First-principles data

crystal; case; method; remark; result
Si-Si bond cleavage in SiH(OSiH3)2-SiH3 (a cluster model of the native oxide on silicon) by OH⁻ in aqueous solution; 3 additional explicit H₂O, etchant at 1 mol L⁻¹, associative reaction path; ωB97M-V/C-PCM//B3LYP-D4; this method missed its lab check; "Gibbs free energy barrier at 25 °C (largest rise from the reactants or any preceding minimum) 34.1 kJ mol⁻¹; base-10 logarithm of the per-bond Eyring rate in s⁻¹ at 25 °C and an etchant concentration of 1 mol L⁻¹ 6.8"
amorphous In-Ga-Zn-O (In:Ga:Zn = 1:3:6); "In atom (with a share of the trapped electrons; neighbours O at 2.21, 2.24, 2.36 and 2.37 Å; nearest metal In at 3.07 Å; 2.1 Å from the defect) at an O vacancy holding one H (charge -1; as H on metal; the missing O was bonded to 3 In and 1 Zn; nearest metals In at 2.1 Å, Zn at 2.3 Å, In at 2.4 Å, In at 2.4 Å and In at 3.1 Å)"; r2SCAN ΔSCF; "not checked against measurements; a learned potential made the glass; it may ionize in a larger cell; metals trap two of the electrons, and in HSE06 such forms are almost never as stable as charge +1; without the cell's charged background, about 0.2 eV higher per unit of positive charge"; In 3d core-level binding energy shift relative to the In average in the defect-free film -0.69 eV